crystal, functional, remark, E − E_fluorite [meV/atom]
monoclinic HfO2, PBE, doubtful: it includes the strain energy of another functional's geometry, -81.61